Task: estimate the GGA-PBE result for PbPdF6 (space group R-3, #148).
Answer: highest magnetic moment on any atom 1.25 μ_B and saturation magnetization 0.18 T